Computed values

compound  space group  system  lab value  method  remark  calculated band-gap energy [eV]
wurtzite GeSi  P63mc, hexagonal  +4.5% biaxial strain in the (0001) plane  Si0.5Ge0.5 (alloy, amorphous): optical gap 1.45 eV (film, hydrogenated a-Si,Ge:H, about 50 at.% Ge, glow discharge, Tauc plot)  PBE0  -  0.96
hexagonal CuSbSr  P63/mmc, hexagonal  -2% uniaxial strain along [0001]  -  revPBE  doubtful: the gap is so narrow that the bands may be crossed or inverted  0.12